rev-vdW-DF2 predicts that decomposition of surface-bound cyclo[C(C(C)(CH3))CHCHC(CO)CHCH] to adsorbed cyclo[C(C(C)(CH3))CHCHC(C)CHCH] and adsorbed O over Ru(10-11) (remark: this method missed its lab check) has an Ea from the adsorbed reactant of 1.04 eV.
RPBE//rev-vdW-DF2 predicts that the reaction Mo((CH3)3CN)2Cl2* → Mo((CH3)3CN)Cl2* + (CH3)3CN* on Mo(110) (remark: the barrier may be far too high, as the path may not begin at the reactant's lowest pose; it probably has a faster way to split; further bonds break past the saddle) has an Ea from the adsorbed reactant of 0.76 eV and an ETS relative to the gas-phase reactant of -1.57 eV.